crystal  space group  functional  atomic volume [Å³ per atom]
Cd4Sb2O  I4/mmm  PBEsol  22.3